DFT results

[transition-state theory on r2SCAN+rVV10 with PBEsol's prefactor] a single Zr adatom at a B step (with a triangular microfacet) of Rh(111) (remark: this method missed its lab check on barriers; the slab's magnetism may be an artefact): hopping rate per path for step descent at 25 °C = 0.00019 s⁻¹, hopping rate per path for step descent at 100 °C = 0.31 s⁻¹, hopping rate per path for step descent at 250 °C = 1500 s⁻¹, hopping rate per path for step descent at 400 °C = 160000 s⁻¹
[transition-state theory on r2SCAN+rVV10] isolated Zr adatom at the A-type step (square microfacet) of Os(0001) (remark: this method missed its lab check on barriers; the program warned about an electronic state): hopping rate per path for step descent at 25 °C = 2.0 s⁻¹, hopping rate per path for step descent at 100 °C = 550 s⁻¹, hopping rate per path for step descent at 250 °C = 330000 s⁻¹, hopping rate per path for step descent at 400 °C = 1.2e+07 s⁻¹